Computed values

InGaZnO4 in the amorphous state, In atom (bonded to 5 O; 3.53 Å from the defect) at interstitial H (charge +1; as a hydroxyl; nearest metals Zn at 2.2 Å, Zn at 2.4 Å, In at 2.5 Å, Ga at 2.7 Å and Ga at 2.8 Å)
functional: DFT (r2SCAN)
remark: not checked against measurements; a learned potential made the glass; without the cell's charged background, about 0.2 eV higher per unit of positive charge; with the core hole its sign may differ
initial-state chemical shift of the In 1s binding energy from its mean in the defect-free film: 0.64 eV
defect-induced initial-state shift in the In 1s binding energy of the same atom: 0.17 eV